Computed values

1. MnP-type NiSi, diffusion of the Nb_{Ni}-v_{Ni} complex, path: the lowest for long-range travel along one line: DFT-PBEsol (remark: not checked against measurements) migration barrier 1.97 eV